Computed values

| formula | space group | case | theory | remark | result |
|---|---|---|---|---|---|
| m-ZrO₂ | - | Ca-Cl pair (CaZr–ClO), charge -2, spin 1/2, on the O site with 3 Zr at a mean 2.09 Å, about C1 symmetry, nucleus: Zr with 6 O at 2.05 to 2.29 Å and 1 Cl at 2.47 Å, with the most spin | r²SCAN on HSE06 geometries | not checked against measurements | ⁹¹Zr nuclear quadrupole coupling constant (NQCC) 29.3 MHz |
| HfZrO4 | Pc | N on O's site next to Ta on Hf's site, polar orthorhombic phase, Hf and Zr in alternate (001) planes, charge -1, spin 1/2, on the O site with 2 Hf and 2 Zr at a mean 2.19 Å, about C1 symmetry, nucleus: Zr with 7 O at 2.04 to 2.25 Å, 3.46 Å from the atom with the most spin | r²SCAN on HSE06 geometries | not checked against measurements | ⁹¹Zr nuclear quadrupole coupling constant (NQCC) -17.8 MHz |
| ZrSiO4 | I41/amd | vacancy of O next to interstitial H, charge -2, spin 1/2, about C1 symmetry, nucleus: Zr with 1 H at 2.02 Å and 7 O at 2.11 to 2.33 Å, 3.15 Å from the atom with the most spin | HSE | not checked against measurements | ⁹¹Zr nuclear quadrupole coupling constant (NQCC) 22.4 MHz; asymmetry parameter η 0.14 |
| wurtzite AlN | P6₃mc | Zr-Zr pair (ZrAl–ZrAl), charge +1, spin 1/2, about Cs symmetry, nucleus: Zr with 4 N at 2.04 to 2.09 Å, part of the defect and with the most spin, mean of 2 alike | HSE | not checked against measurements | ⁹¹Zr nuclear quadrupole coupling constant (NQCC) 35.7 MHz; asymmetry parameter η 0.56 |